{"compound": "LiLu3Na2S6", "space_group": "C2/m", "method": "PBEsol", "static dielectric constant": 17.5}
{"compound": "ordered AlP0.5As0.5", "space_group": "R3m", "method": "PBEsol", "static dielectric constant": 11.0}
{"compound": "Ga4O7Sr", "space_group": "C2/c", "method": "PBEsol", "static dielectric constant": 11.2}
{"compound": "HfO7Si2Sn", "space_group": "C2", "method": "r2SCAN+D3(BJ)-ATM", "static dielectric constant": 28.7}
{"compound": "Cs2Pb2S2Se2Sr", "space_group": "C2/m", "method": "PBEsol", "static dielectric constant": 12.1}
{"compound": "Ag5AuFr2S4", "space_group": "C2/m", "method": "r2SCAN", "static dielectric constant": 6.6}
{"compound": "CaCdMg2O4", "space_group": "Cmmm", "method": "r2SCAN", "static dielectric constant": 36.4}
{"compound": "CsHO", "space_group": "Cmc2_1", "system": "on the lattice of FrHO", "method": "PBEsol", "remark": "doubtful: two programs disagree under PBEsol", "static dielectric constant": 14.4}